compound, case, functional, remark, shortest Al–Al bond [angstrom], maximum Al–Al bond length [angstrom], Al(surface)-Si(adsorbate) bond distance [angstrom]
adsorbate-free Al(111), "surface Al atom (bonded to 9 Al, and to Si of the adsorbate; level with the adsorbate-free surface's top heavy atom) beside the adsorbed product of the step SiH2Cl* → SiH2* + Cl* (earlier: SiH2Cl2 dissociates at its bond to Cl), surface coverage 0.91 nm⁻²", r²SCAN+rVV10, the product may have lower forms, 2.76, 2.96, 2.71